Computed values

| Crystal | Space group | System | Theory | Remark | Surface energy [J/m2] |
|---|---|---|---|---|---|
| B1 Mn1 Pt3 | Pm-3m | (100) facet | DFT (r2SCAN) | perhaps lowered by a distortion | 0.79 |
| GdFeO3 | Pnma | (001) surface | DFT (r2SCAN) | - | 1.37 |